tetragonal Y₂AlSi₂ (P4/mbm) by r²SCAN -> average Bader volume per Y atom 16.0 Å^3, average Bader volume per Al atom 17.1 Å^3, average Bader volume per Si atom 26.1 Å^3
hexagonal Zr₄AuGaN₂ (P6̄m2) by r²SCAN -> d_NN(Zr–N) 2.27 angstrom, d_NN(Zr–Ga) 2.92 angstrom, d_NN(Zr–Au) 2.94 angstrom
hexagonal SrPtAs (P6₃/mmc) by r²SCAN -> interband contribution to ε_2 at 0.5 eV 1.0, interband contribution to ε_2 at 0.75 eV 0.60, interband contribution to ε_2 at 1 eV 1.9, interband contribution to ε_2 at 1.25 eV 15, interband contribution to ε_2 at 1.5 eV 30, interband contribution to ε_2 at 2 eV 6.3
tetragonal Sc₅MgZn₄ (P4/mmm) by r²SCAN (remark: metallic, and in good metals electrons carry most of the heat) -> ratio of bulk modulus to shear modulus 1.83, longitudinal speed of sound 5.32 km/s, transverse elastic wave velocity v_t 2.99 km/s, average speed of sound 3.33 km/s, Debye temperature θ_D 369 K, minimum lattice thermal conductivity κ_min 0.87 W m-1 K-1
tetragonal VNi₁₂Al₃ (P4/mmm) by r²SCAN -> shortest Ni–Ni bond length 2.46 angstrom, d_NN(V–Ni) 2.46 angstrom, d_NN(Ni–Al) 2.48 angstrom
monoclinic Ba₂CeBe₂As₄ (C2/m) by HSE -> theoretical minimum direct band gap 1.21 eV, theoretical energy gap including spin-orbit interaction 0.87 eV
monoclinic La₃BiAsO (P2₁/m) by r²SCAN+rVV10 -> C46 1.0 GPa
orthorhombic Ce₂Pt₇Si₄ (Pnma) by r²SCAN -> average Bader volume per Ce atom 18.9 Å^3, average Bader volume per Pt atom 20.7 Å^3, average Bader volume per Si atom 10.4 Å^3